First-principles data

- tetragonal Al₂GaP₂As (space group I4mm): r2SCAN density 4.244 g/cc, average nearest-neighbor distance 2.536 angstrom, unit cell dimension a 3.628 angstrom, unit-cell parameter c 15.49 angstrom, average Al-site bond length (6 nearest neighbors) 2.561 angstrom
- Ir4As4TeS3 (space group R3): HSE06 density 10.49 g/cc, average nearest-neighbor distance 2.380 angstrom, unit cell dimension a 8.402 angstrom, unit-cell parameter c 10.04 angstrom, average As-site bond length (4 nearest neighbors) 2.435 angstrom
- hexagonal CsYS₂ (space group P6₃/mmc): PBEsol density 4.259 g/cc, average nearest-neighbor distance 2.914 angstrom, unit cell dimension a 4.034 angstrom, average Y-site bond length (6 nearest neighbors) 2.748 angstrom
- rhombohedral BeHg₄S₅ (space group R3m): r2SCAN density 6.826 g/cc, average nearest-neighbor distance 2.395 angstrom, unit cell dimension a 4.017 angstrom, unit-cell parameter c 50.74 angstrom, average Hg-site bond length (4 nearest neighbors) 2.543 angstrom
- cubic AgPd₂Zn (space group Fm3̄m), initialized in the I4/mmm phase: r2SCAN density 10.65 g/cc, average nearest-neighbor distance 2.694 angstrom, unit cell dimension a 6.221 angstrom, shortest Pd nearest-neighbor distance 2.694 angstrom
- orthorhombic Ti₂Ta₃V₃ (space group Immm): r2SCAN density 10.21 g/cc, average nearest-neighbor distance 2.702 angstrom, unit cell dimension a 3.174 angstrom, unit-cell edge length b 4.449 angstrom, unit-cell parameter c 18.23 angstrom, average V-site bond length (8 nearest neighbors) 2.723 angstrom
- IrCu11 (space group P-62m): r2SCAN density 10.44 g/cc, average nearest-neighbor distance 2.537 angstrom, unit cell dimension a 4.423 angstrom, unit-cell parameter c 8.369 angstrom, average Cu-site bond length (12 nearest neighbors) 2.556 angstrom
- monoclinic Ta₂InSe₂S₂ (space group Cm): r2SCAN density 7.077 g/cc, average nearest-neighbor distance 2.586 angstrom, unit cell dimension a 6.820 angstrom, unit-cell edge length b 16.24 angstrom, unit-cell parameter c 6.833 angstrom, conventional-cell β 119.9 degrees